gaseous Sr(C5Me5)2 (name: bis(pentamethylcyclopentadienyl)strontium) was studied in r2SCAN-D4//ωB97X-D3(BJ) (remark: not checked against measurements; more diffuse functions might bind the anion more), where its AEA equals 0.38 eV and its vertical detachment energy of the anion equals 0.41 eV. Within r2SCAN-D4//ωB97X-D3(BJ), gaseous SnMe3(NC4H8) (name: trimethyl(pyrrolidino)tin) (remark: not checked against measurements; the ion is at best metastable) is found to have an AEA of -0.23 eV and a vertical detachment energy of the anion of 1.00 eV.